{"compound": "(010) Ag2NiF4 surface", "space_group": "Pbam, orthorhombic", "method": "r²SCAN", "surface energy γ [J/m^2]": 0.5}
{"compound": "Zr8N5", "space_group": "C2/m", "system": "(001) surface", "method": "r²SCAN", "surface energy γ [J/m^2]": 2.4}
{"compound": "(100) Rb2SnTe5 surface", "space_group": "I4/mcm, tetragonal", "method": "r2SCAN+rVV10", "surface energy γ [J/m^2]": 0.3}
{"compound": "(111) NiCu2Zn surface", "space_group": "P4/mmm, tetragonal", "system": "ISPIN = 1", "method": "r²SCAN", "surface energy γ [J/m^2]": 1.6}
{"compound": "(110) ZnMo2O4 surface", "space_group": "Ima2, orthorhombic", "method": "r²SCAN", "surface energy γ [J/m^2]": 1.6}
{"compound": "Zn18NiW17N36", "space_group": "P3m1", "system": "(0001) surface, no spin", "method": "r²SCAN", "surface energy γ [J/m^2]": 1.6}
{"compound": "Li2HfI6", "space_group": "R-3", "system": "(20-25) surface", "method": "r2SCAN+D4", "surface energy γ [J/m^2]": 0.1}
{"compound": "(111) chalcopyrite BeSnAs2 surface", "method": "r2SCAN+rVV10", "remark": "may be polar", "surface energy γ [J/m^2]": 1.1}
{"compound": "(012) Ir11Zn6B5 surface", "space_group": "Pmm2, orthorhombic", "method": "r²SCAN", "surface energy γ [J/m^2]": 2.1}
{"compound": "(001) FeCo4Ga surface", "space_group": "C2/m, monoclinic", "method": "r²SCAN", "surface energy γ [J/m^2]": 2.2}
{"compound": "(001) Cu2NiSiO5 surface", "space_group": "C2/m, monoclinic", "method": "r2SCAN+U", "surface energy γ [J/m^2]": 0.8}
{"compound": "Ca15CdGe16O48", "space_group": "Cm", "system": "(22-1) surface", "method": "r²SCAN", "surface energy γ [J/m^2]": 1.3}